When TiNb4 in I4/m is calculated with r2SCAN, the enthalpy of formation is 0.03 eV atom⁻¹.
We ran PBE on Mn2Hf3Ta2O13 in C2/m and found that its volume is 13.9 Å³ per atom.